Calculated properties

Formula & Space group & Case & Functional & Remark & Energy of formation [eV/atom] & measured \\
\hline
alpha-molybdenum diboride & #191 & - & RPA@r2SCAN & - & -0.27 & formation enthalpy -96.2 kJ/mol (hexagonal, 298 K) \\
Ge$_2$Nb$_2$NiPt & #26 & superlattice period 1 + 1 & MS-PBEl & doubtful: it includes the strain energy of another functional's geometry & -0.62 & - \\